ωB97M-V without VV10//ωB97X-D3(BJ) run on gaseous TiCp(OH)3, name: (cyclopentadienyl)trihydroxotitanium (remark: not checked against measurements) finished: isotropic static electronic polarizability = 14.8 Å3
HSE06 on r2SCAN+rVV10 geometries run on two-layer heterojunction with PtS2 above and polar α-In2Se3 below, 2×2/√3×√3 stacking, 30° rotation, mismatch taken up by the polar layer, its dipole and fourfold-coordinated side facing PtS2 (remark: not checked against measurements) finished: valence band discontinuity (Ev of PtS2 minus Ev of the polar layer) = -1.217 eV, vacuum-aligned VBM of PtS2 (vacuum taken below the polar layer) = -8.234 eV, conduction-band offset (CBO) of PtS2 with respect to the polar layer = -0.279 eV, vacuum-aligned CBM of PtS2 (vacuum reference below the polar layer) = -5.697 eV
PBEsol ΔSCF on r2SCAN+rVV10 geometries run on a-SiO2 with OH coverage of 4.1 nm⁻², Mo atom (in a molecule with no bond to the surface; bonded to 12 C) of intact adsorbed Mo(C6H6)2, 0.69 nm⁻² coverage (remark: its lab check passed, but had no case like this; one small patch, and a learned potential made the glass; the surface is metastable, as it has a lower form; its calibration, in a metal, may not carry over; less sure for a transition metal in a compound) finished: Mo 3d5/2 core ionization energy (relative to the vacuum level of the surface with no adsorbate, calibrated using one experimental peak) = 232.74 eV
RPBE on rescaled rev-vdW-DF2 geometries run on Ti in place of one Al atom in the top plane of the Al/Ru-terminated RuAl(110) surface (remark: the same calculation in rev-vdW-DF2 missed its lab check on pure metals) finished: substitutional energy of Ti at the Al site (μ_Ti and μ_Al from the pure solids) = -0.27 eV, energy of segregation from the corresponding site 4.2 Å deep to this site (negative if favorable) = 0.30 eV
r²SCAN run on Ni-segregated Mo(001)/TiN(001) coincidence interface, one impurity atom per 0.79 nm², near-coincidence match of 8:9 surface cells, in-plane rotation 45°, misfit accommodated by straining TiN -0.7% and -0.7% (remark: this method missed its lab check; an idealized interface, with no sites tried inside the TiN) finished: Rice-Wang change in work of separation per solute atom, solute on the Mo fracture surface (negative if embrittling) = 1.23 eV, ΔW_sep per unit area, solute staying with the Mo slab on separation = 0.25 J m⁻²
rev-vdW-DF2 run on clean Ru(0001), band of the Hf-Cl stretch of Cl bonded to Hf and Ru (2 modes per cell) at the reacting site after the step HfCl4 → HfCl3* + Cl*, in-plane cell area of 1.0 nm² (remark: the product may have lower forms) finished: ⟨d⟩ of the stretching bonds = 2.411 Å
DFT-LDA run on (Zn, Zr) co-doped layered hexagonal AlN with 4.17% Zn and 4.17% Zr on the cation sites, layers held flat, fully relaxed Al44Zn2Zr2N48 supercell, one special quasi-random structure (remark: the same calculation in HSE06 missed its lab check) finished: calculated bandgap energy (counting any defect levels) = 2.70 eV
HSE06 on r2SCAN geometries run on InGaZnO4 in the amorphous phase, In atom (neighbours O at 2.10, 2.13, 2.17, 2.20 and 2.28 Å; nearest metal Zn at 3.08 Å; 5.01 Å from the defect) at an O vacancy (charge +1; the missing O was bonded to 2 In and 1 Ga; nearest metals In at 1.7 Å, Ga at 1.9 Å, In at 2.3 Å, Ga at 3.7 Å and Ga at 3.7 Å) (remark: not checked against measurements; a learned potential made the glass; this method's Ga and In couplings were 30 to 70% too small in two measured radicals; the isotropic part lacks core polarization; this form is never the stable one in HSE06) finished: A_iso(¹¹⁵In) = 52.8 MHz, principal ¹¹⁵In hyperfine coupling constant of least magnitude = 50.8 MHz, principal ¹¹⁵In hyperfine coupling constant of intermediate magnitude = 50.9 MHz, strongest principal hyperfine coupling to the indium-115 nucleus = 56.5 MHz
HSE run on ferroelectric orthorhombic hafnium dioxide, N(O) center, charge +2, spin 1/2, on the O site with 3 Hf at a mean 2.10 Å, about C1 symmetry, nucleus: N with 1 O at 1.39 Å and 2 Hf at 2.10 to 2.20 Å, part of the defect and with the most spin (remark: the electron may be partly the host's own) finished: site-projected net spin of p character (PAW sphere) = 0.509 electrons
HSE06 on r2SCAN+rVV10 geometries run on Ba-doped SrTiO3 perovskite (3 Ba replacing Sr per 4 f.u.), lowest arrangement found, (001) film at -1% biaxial strain, space group Pm (remark: not checked against measurements; functionals give different space groups; for one orientation of the dopants) finished: calculated bandgap energy = 3.44 eV
harmonic transition-state theory on rev-vdW-DF2 run on breakdown of CH3C(C)C already adsorbed on iridium (111) into CH3CC* and adsorbed C (remark: this method missed its lab check on barriers) finished: lg(k_fwd/s⁻¹) at 200 °C = 2.5, lg(k_fwd/s⁻¹) at 300 °C = 4.5, lg(k_fwd/s⁻¹) at 400 °C = 5.9, log10 of the reverse reaction rate per site in s⁻¹ at unit coverages and 300 °C = 4.2
HSE run on zinc-blende GaP (F-43m), vacancy of Ga, charge 0, spin 3/2, about Td symmetry, nucleus: P with 3 Ga at 2.36 Å, with the most spin, mean of 4 alike (remark: the isotropic part lacks core polarization) finished: smallest-magnitude principal value of the ³¹P hyperfine tensor = 101 MHz, ³¹P principal hyperfine coupling constant (intermediate in magnitude) = 101 MHz, ³¹P principal hyperfine coupling constant (largest in magnitude) = 277 MHz
transition-state theory on HSE06-D3(BJ)//r2SCAN+rVV10 run on amorphous MoO3 with 4.1 OH per nm² (a model of molybdenum's native oxide), reaction Hf(NMe2)4 → Hf(NMe2)3* + NMe2* (Hf(NMe2)4 = tetrakis(dimethylamido)hafnium) at a full inhibitor layer of aniline (bound by aniline + OH* → C6H6N* + H2O; 2.7 per nm²), 1.46 nm² cell, gas at 10 Pa (remark: not checked against measurements; a structure isn't fully relaxed; from a constrained structure, not a true saddle; one patch of a glass that a learned potential made; with estimated vibrations) finished: log10 of the forward rate constant from the adsorbed state (s⁻¹) at 250 °C = 6.5
RPBE + defect scattering theory run on CoSi (cobalt monosilicide) (P213), off-center B on the Co site (remark: not checked against measurements; only the initial slope, as a whole at.% may add far less; may not be converged with the cell's size) finished: residual resistivity increase per at.% of defects, dilute limit = 1650 μΩ cm per at.%
r2SCAN on HSE06 geometries run on Si (silicon), Zn(i) center, charge +1, spin 1/2, about Td symmetry, nucleus: Si with 4 Si at 2.35 to 2.36 Å, 4.72 Å from the atom with the most spin, mean of 4 alike (remark: probably depends on the cell's size) finished: Voronoi spin population of the atom = 0.002 electrons
harmonic transition-state theory on optB88-vdW//rev-vdW-DF2 run on MoCl_ads → Mo_ads + Cl_ads on Mo5Si3(110), Si-terminated (remark: the same calculation in rev-vdW-DF2 missed its lab check on barriers) finished: lg(k_fwd/s⁻¹) at 200 °C = -3.6, lg(k_fwd/s⁻¹) at 300 °C = -0.8, lg(k_fwd/s⁻¹) at 400 °C = 1.1, log10 of the reverse reaction rate per site in s⁻¹ at unit coverages and 300 °C = 5.2
ωB97X-D3(BJ) run on the gas-phase ligand exchange SnCl2 + Al(CH3)3 → Sn(CH3)Cl + Al(CH3)2Cl finished: bond length r(Sn–Cl) (reactant 1, reacting bond) = 2.35 Å, MBO of the reacting Sn–Cl bond in reactant 1 = 1.01, Hirshfeld charge of Sn in the first reactant = 0.49 e, bond distance d(Al–C) (reactant 2, reacting bond) = 1.96 Å, Al-C Mayer BO (reacting bond, reactant 2) = 1.05, Hirshfeld charge on Al in the second reactant = 0.59 e
r2SCAN ΔSCF on r2SCAN+rVV10 geometries run on β-Si3N4(0001) (6.0 NH2/nm², 6.0 NH/nm²), C atom (in C3H9AlNO; bonded to 3 H and C; one of 2 alike) of the adsorbed product of the step N-AlMe(OiPr)* + NH3 → N-Al(NH2)(OiPr)* + CH4 (earlier: AlMe2(OiPr) monomer binds at N-H and loses Me as CH4), 0.67 nm⁻² coverage (remark: its lab check passed, but had no case like this; the product may have lower forms) finished: C 1s core ionization energy (relative to the vacuum level of the surface with no adsorbate, calibrated using one experimental peak) = 288.78 eV
ωB97M-V//ωB97X-D3(BJ) run on OH neutral loss (W(OH)3⁻ → W(OH)2⁻, gas phase) (remark: not checked against measurements) finished: dissociation energy at 0 K = 4.56 eV
scalar-relativistic PBE0 run on Ar–In pair (neutral atoms, isolated), energies in the center-of-mass system, classical scattering by the repulsive branch of the lowest state identified (remark: not checked against measurements) finished: σm at 100 eV = 4.43 Å², σm at 300 eV = 2.59 Å², σm at 1000 eV = 1.36 Å², σm at 3000 eV = 0.665 Å²
B3LYP-D4/C-PCM run on second intermediate in the aqueous cleavage of the Sc-O bond of Sc(OH)2(H2O)-OSc(OH)2(H2O) (a cluster model of Sc2O3) by H2O2 (keeping its O-O bond), 3 further explicit waters, etchant at 1 mol/L, a path on which the metal first binds the new group; at this point: with the bond whole and a new group other than water on the metal finished: Sc(central)–O(leaving) bond length = 2.164 Å
RPBE ΔSCF on r2SCAN+rVV10 geometries run on pristine NiSi(010) in the Pnma setting with b as the smallest lattice parameter, surface Ni atom (bonded to 4 Si, and to S of the adsorbate; 0.2 Å above the adsorbate-free surface's top heavy atom) beside intact adsorbed EtSH, 0.89 nm⁻² coverage (remark: its lab check passed, but had no case like this; the thin slab distorts; the surface is metastable, as it has a lower form; its calibration, in a metal, may not carry over; at best metastable, as a reacted form is lower) finished: Ni 2p3/2 binding energy (referenced to the Fermi level, calibrated to one measured line) = 853.05 eV
r2SCAN+rVV10 run on free-standing wz-AlN(0001) (bulk space group P6_3mc, thickness of 10 cation layers), 2×2 slab model with a 33 Å² cross section, F⁻/H⁺ added to the positive/negative side, 3 per side (remark: not checked against measurements) finished: surface energy per unit area (mean of both faces, relative to the crystal and free HF at 0 K) = 0.06 J m⁻², energy relative to bulk wurtzite (P63mc) and isolated HF at 0 K = 6.0 meV per cation, total-energy change per pair of compensating surface charges, relative to the bare film, with HF consumed (negative if favored) = -5.674 eV
GGA-PBEsol run on 3-atom Ir cluster on TiN(111), with a full layer of O in the places of the next N, and H on one O in three, adsorption only, no surface reaction (remark: the same calculation in r2SCAN+rVV10 missed its lab check; rests on an intact structure that is metastable against reacting with the surface; an idealized termination) finished: energy of the heaped or upright form less the flat-lying form = -0.31 eV